Computed values

[DFT-PBEsol] Cd₂Si (space group Fm-3m): reflectance at 589 nm = 60.20 %, optical extinction coefficient at a wavelength of 589 nm = 3.867, optical extinction coefficient at a wavelength of 193 nm = 1.944